Within r2SCAN, Sc₂ZnGa₂ (C2/m) is found to have a ρλ along the worst axis of 26.1 ×10⁻¹⁶ Ω m² and a charge-current spin polarization P_j of 14 %.